DFT results

formula & symmetry & case & functional & remark & result \\
\hline
Al$_{3}$Tl$_{2}$In$_{2}$As$_{7}$ & R3m & lattice parameters set to In$_{2}$Tl$_{2}$Al$_{3}$Sb$_{7}$ values & DFT (r2SCAN) & - & mean NN distance 2.723 Å; avg. NN distance at the As site (4 neighbors) 2.788 Å \\
IrRu$_{7}$ & I4/mmm & lattice parameters set to Fe$_{7}$Ir values & DFT (PBEsol) & - & mean NN distance 2.458 Å; average distance from the Ru site to the atoms in its nearest-neighbour shell 2.579 Å \\
CoPbBaGe$_{2}$ & I4mm & lattice parameters set to BaPbRhGe$_{2}$ values & DFT (r2SCAN) & - & mean NN distance 2.718 Å; avg. NN distance at the Co site (5 neighbors) 2.522 Å \\
Ga$_{3}$AlAsBi$_{3}$ & Pmm2 & lattice parameters set to Ga$_{3}$AlPBi$_{3}$ values & DFT (r2SCAN) & - & mean NN distance 2.630 Å; avg. NN distance at the As site (4 neighbors) 2.528 Å \\
AgW$_{2}$Te$_{4}$ & P3m1 & lattice parameters set to Nb$_{2}$AgTe$_{4}$ values & r²SCAN+rVV10 & - & mean NN distance 2.744 Å; avg. NN distance at the W site (6 neighbors) 2.755 Å \\
Nb2MnTe4 & C2/m & spins 120° spiral & DFT (PBEsol) & - & mean NN distance 2.730 Å \\
Ga$_{2}$Pd$_{4}$Mg$_{3}$ & P$\bar{3}$m1 & (0001)-plane biaxial strain: +2.4%, cell clamped out of plane & DFT (r2SCAN) & - & mean NN distance 2.672 Å; minimum distance from Mg to its nearest neighbors 2.665 Å; d$_{max}$ from Mg to its first coordination shell 3.342 Å \\
FePtPd2 & P3m1 & spins tetrahedral & DFT (PBEsol) & - & mean NN distance 2.623 Å \\
Cu$_{2}$CaO$_{2}$ & I4$_{1}$/amd & lattice parameters set to SrCu$_{2}$O$_{2}$ values & DFT (r2SCAN) & - & mean NN distance 1.980 Å; avg. NN distance at the Ca site (6 neighbors) 2.621 Å \\
V$_{3}$B$_{2}$ & P4/mbm & (001)-plane biaxial strain: +1.6%, cell clamped out of plane & DFT (r2SCAN) & - & mean NN distance 2.108 Å; minimum distance from B to its nearest neighbors 1.810 Å; d$_{max}$ from B to its first coordination shell 1.810 Å \\
Mn$_{2}$Ba$_{3}$O$_{3}$S$_{4}$ & P6$_{3}$ & lattice parameters set to Ba$_{3}$V$_{2}$O$_{3}$S$_{4}$ values & DFT (r2SCAN) & - & mean NN distance 2.248 Å; average distance from the Mn site to the atoms in its nearest-neighbour shell 2.221 Å \\
Cr$_{7}$Ge & Pm$\bar{3}$ & (111) plane strained biaxially by -2% & DFT (r2SCAN) & doubtful & mean NN distance 2.289 Å; minimum distance from Cr to its nearest neighbors 2.222 Å \\
Te2PtS6 & C2/m & +1.5% uniaxial strain along [010], other dimensions held & HSE06+D3 & - & mean NN distance 2.432 Å; minimum distance from Pt to its nearest neighbors 2.352 Å; d$_{max}$ from Pt to its first coordination shell 2.382 Å \\
PtZr$_{8}$ & I4/mmm & lattice parameters set to Ta$_{8}$Pt values & DFT (r2SCAN) & - & mean NN distance 2.817 Å; average distance from the Zr site to the atoms in its nearest-neighbour shell 2.970 Å \\
Cd$_{2}$Pb$_{2}$SeTe$_{3}$ & I4/mmm & lattice parameters set to Sn$_{2}$Cd$_{2}$SeTe$_{3}$ values & DFT (r2SCAN) & - & mean NN distance 3.010 Å; avg. NN distance at the Pb site (6 neighbors) 3.066 Å \\
RuCr$_{3}$V$_{2}$ & R$\bar{3}$m & lattice parameters set to Ta$_{2}$Cr$_{3}$Ru values & DFT (r2SCAN) & - & mean NN distance 2.572 Å; avg. NN distance at the V site (16 neighbors) 2.918 Å \\
Ga$_{3}$BP$_{2}$Sb$_{2}$ & Cm & under +3% shear between [100] and [010] & DFT (r2SCAN) & - & mean NN distance 2.284 Å; minimum distance from Ga to its nearest neighbors 2.341 Å; d$_{max}$ from Ga to its first coordination shell 2.658 Å \\
MnCdOS & Pmmn & UUDD spin arrangement & DFT (PBEsol) & - & mean NN distance 2.293 Å \\
Sc4GaC2Bi & P-6m2 & on the lattice of Sc4GaC2Sb & DFT (r2SCAN) & - & mean NN distance 2.473 Å; avg. NN distance at the Bi site (12 neighbors) 3.273 Å \\
Mo$_{4}$Ta$_{2}$C$_{3}$ & C2/m & (001)-plane biaxial strain: -2.4%, cell clamped out of plane & DFT (r2SCAN) & - & mean NN distance 2.103 Å; minimum distance from C to its nearest neighbors 2.087 Å; d$_{max}$ from C to its first coordination shell 2.139 Å \\
SnFeAg$_{2}$S$_{4}$ & Fmm2 & (001)-plane biaxial strain: +2%, cell clamped out of plane & DFT (PBEsol) & - & mean NN distance 2.367 Å; minimum distance from Fe to its nearest neighbors 2.278 Å; d$_{max}$ from Fe to its first coordination shell 2.280 Å \\
FePtNi3 & Imm2 & on the lattice of FeCoNi3 & DFT (PBEsol) & - & mean NN distance 2.347 Å; avg. NN distance at the Pt site (12 neighbors) 2.499 Å \\
ScNaCs$_{2}$Cl$_{6}$ double perovskite & - & (001)-plane biaxial strain: +2%, cell clamped out of plane & hybrid DFT (HSE06) & - & mean NN distance 2.791 Å; minimum distance from Sc to its nearest neighbors 2.498 Å; d$_{max}$ from Sc to its first coordination shell 2.509 Å \\
RuLu$_{2}$LiO$_{6}$ & C2/m & lattice parameters set to LiLa$_{2}$RuO$_{6}$ values & DFT (PBEsol) & - & mean NN distance 2.027 Å; avg. NN distance at the Lu site (5 neighbors) 2.242 Å \\
SnPbSe2 & - & sheet & DFT (PBEsol) & - & mean NN distance 2.746 Å; thickness t measured between outermost atomic centres 7.366 Å; cell length a 3.906 Å; avg. NN distance at the Pb site (4 neighbors) 3.051 Å \\
CaCePd2As2 & Pmma & -2.4% uniaxial strain along [001], other dimensions held & DFT (PBEsol) & - & mean NN distance 2.640 Å; minimum distance from Pd to its nearest neighbors 2.430 Å; d$_{max}$ from Pd to its first coordination shell 2.465 Å \\
D022 VPt3 & I4/mmm & +2.4% biaxial strain in the (001) plane, other dimensions held & DFT (PBEsol) & - & mean NN distance 2.771 Å; minimum distance from Pt to its nearest neighbors 2.771 Å; d$_{max}$ from Pt to its first coordination shell 2.780 Å \\
Ga$_{7}$InTe$_{3}$Se$_{5}$ & P3m1 & (0001)-plane biaxial strain: +3%, cell clamped out of plane & HSE06+D3 & - & mean NN distance 2.545 Å; minimum distance from Se to its nearest neighbors 2.541 Å; d$_{max}$ from Se to its first coordination shell 2.548 Å \\
Zr5WZn2 & I4/mmm & on the lattice of Ti5WZn2 & DFT (r2SCAN) & - & mean NN distance 2.729 Å; avg. NN distance at the Zr site (14 neighbors) 2.934 Å \\
HfPbO$_{3}$ & P2$_{1}$/m & lattice parameters set to PbTiO$_{3}$ values & DFT (r2SCAN) & - & mean NN distance 2.009 Å; avg. NN distance at the Hf site (5 neighbors) 2.017 Å \\
Mo$_{2}$CrO$_{8}$ & P$\bar{3}$m1 & lattice parameters set to WMo$_{2}$O$_{8}$ values & r²SCAN+rVV10 & - & mean NN distance 1.773 Å; avg. NN distance at the Cr site (6 neighbors) 1.896 Å \\
CuIrMoW & Pmm2 & under uniaxial strain of +2% in the [010] direction, other dimensions fixed & DFT (r2SCAN) & - & mean NN distance 2.709 Å; minimum distance from Mo to its nearest neighbors 2.695 Å; d$_{max}$ from Mo to its first coordination shell 2.836 Å \\